Calculated properties

Formula  Space group  Method  Remark  Mixing energy relative to SrIn<sub>2</sub>P<sub>2</sub> and BaIn<sub>2</sub>P<sub>2</sub> in the R-3m structure [meV/atom]
BaSrIn<sub>4</sub>P<sub>4</sub>  P2/m, monoclinic  r2SCAN0  doubtful: it includes the strain energy of another functional's geometry  4.766